DFT-PBEsol run on MnFe2 (Fmmm), (001) surface, 17.9 Å film finished: vacuum work function = 4.99 eV
DFT-r2SCAN run on orthorhombic Au7Zn2Ga2 (010) surface (No. 44), 6.2 Å film (remark: doubtful: the k-mesh, or the interpolation on it, may be too coarse) finished: vacuum work function = 4.57 eV